Simulation summary

AuCo₃Sb₁₂ in R3̄, No. 148, neutral antisite Au on the Sb sublattice (Au_Sb) (next to 2 Co), cell size N_atoms = 32 by r2SCAN meta-GGA => density of electronic states g(E) within roughly 0.4 eV on either side of the Fermi level 0.329 states/eV per atom
ScY₁₂La₃ in P4/mmm, No. 123 by r2SCAN meta-GGA => density of electronic states g(E) within roughly 0.4 eV on either side of the Fermi level 1.613 states/eV per atom
YBaF₅ in C2/c, No. 15, H dopant on a F site (H_F) (2-fold site), 1 out of 20 by HSE06 hybrid DFT => cell length a 4.431 Å, b 16.21 Å, lattice constant c 5.903 Å, average bond length at the dopant site (2 nearest neighbors) 2.341 Å, lattice volume change on a per-atom basis -0.018 %
SnGa₃Ni₄Sr₂ in C222, No. 21, Al dopant on a Ga site (Al_Ga) (4-fold site), 1 out of 9 by PET-OMAD-S (machine-learned potential) => energy of substitution -0.03 eV
Cu₂Ni₃Co₂ in I4mm, No. 107 by PET-OMat-S (machine-learned potential) => heat of formation 0.02 eV atom⁻¹
TaTi₂Sb in P4/mmm, No. 123 by GGA-PBEsol => lowest optical phonon frequency at Γ (imaginary shown as negative) 125.5 cm-1
Sr₃BaO₈ in Pmm2, No. 25 by SevenNet-0 (machine-learned potential) => Debye temperature from elastic wave velocities 263.6 K
(001) Ir₄Mn surface in I4/m, No. 87, 3.8 Å slab by BLYP (remark: not the ground state) => WF 4.51 eV
B3PAsSb in Cm, (010) surface, 5.1 Å film by HSE06 hybrid DFT (remark: doubtful) => WF 5.75 eV
(001) SbAlTe₃ surface in P1̄, No. 2, 21.5 Å slab by DFT-LDA => CBM depth below vacuum 4.03 eV
Pt₄Fe₅ in I4/mmm, No. 139 by EAM (force field) => bulk modulus B 191 GPa
Zr2IrCo in Cmcm by HSE06 hybrid DFT => calculated VBM–CBM gap 0.00 eV